Computed values

cubic ordered In₀.₂₅Al₀.₇₅P (P4̄3m, no. 215), barium dopant on an indium site (BaIn), atomically ordered alloy by HSE06 -> distance from the Ba atom to its nearest neighbour, P (charge +1) 2.89 Å, displacement of the Ba atom from the lattice site (charge +1) 0.83 Å, distance from the Ba atom to its nearest neighbour, P (charge 0) 2.87 Å, displacement of the Ba atom from the lattice site (charge 0) 0.46 Å, distance from the Ba atom to its nearest neighbour, P (charge -1) 2.87 Å, displacement of the Ba atom from the lattice site (charge -1) 0.12 Å